DFT results

crystal	case	theory	remark	result
Hf0.5Zr0.5O2 with the monoclinic P21/c crystal structure	in-plane lattice fixed to the polar phase's (111) plane at -1% biaxial strain, most stable orientation of this phase, one Hf16Zr16O64 special quasirandom structure	r2SCAN+rVV10	the monoclinic phase is strongly distorted	effective coordination number of Hf 6.4; mean bond length of Hf 2.116 Å; effective coordination number of Zr 6.3; mean bond length of Zr 2.126 Å; effective coordination number of O 3.2; mean bond length of O 2.125 Å
amorphous SiO2 terminated with free OH groups at 1.4 per nm²	etch step (*O)3Si(OH) + H2O(g) → (*O)2Si(OH)2 + *OH (H2O breaking the Si-O back bond), Si center with Si-O distances of 1.62, 1.64, 1.64 and 1.66 Å before reaction, 1.66 Å bond cleaved, 1.45 nm² simulation cell	rev-vdW-DF2//r2SCAN+rVV10	not checked against measurements; one patch of a glass that a learned potential made; one site of one small amorphous model; the surface is metastable, as it has a lower form	adsorption energy before reaction (negative if bound) -1.00 eV
antimony-doped wurtzite AlN (25% of cation sites)	zero pressure, one Al36Sb12N48 SQS	DFT-HSE06	-	static permittivity perpendicular to c (at fixed strain) 17.91; static permittivity along c (at fixed strain) 17.43
the reaction CH3C(CH)CH3* → CH3C(C)CH3* + H* on Si-terminated TaSi2(10-12)	-	rev-vdW-DF2	not checked against measurements	reaction energy (each species adsorbed separately) -0.05 eV
TiN(100), bare before modification, with each of 2.8 N per nm² replaced by 3 Cl	reaction N(surface) + 3/2 Cl2(g) → 3 Cl(surface) + 1/2 N2(g), lateral cell area of 0.71 nm²	rev-vdW-DF2//r2SCAN+rVV10	not checked against measurements; a rebuilt layer, which a real surface needn't reach	mean reaction energy (from zero up to this coverage) -4.56 eV
intermediate of the gas-phase silylation IrCp(CO)2 + SiH4 → Ir(SiH3)(CO)2 + CpH	singlet, Ir–C not yet broken, Ir–Si already formed, no other reacting bond present	PBE0-D3(BJ)//ωB97X-D3(BJ)	not checked against measurements	enthalpy at 298 K relative to the separated reactants 11.2 kJ/mol
lutetium-doped wurtzite AlN (33.3% of cation sites)	(0001) growth plane, 0% biaxial strain, disorder represented by a single quasi-random Al32Lu16N48 supercell	DFT (LDA)	not checked against measurements	static permittivity perpendicular to c (at fixed strain) 9.63; static permittivity along c (at fixed strain) 12.62
the C54 TiSi2(001) / 7.7 N atoms per nm² / bcc Mo(110) junction	listed from the bottom up, matched at 4:11 surface cells, strained by up to 2%, each crystal's close-packed rows turned from the last one's by 13°, with a the shortest axis and c the longest	DFT-r2SCAN	an idealized interface; a lower structure may exist	net Bader charge per area of the N -11.4 e/nm²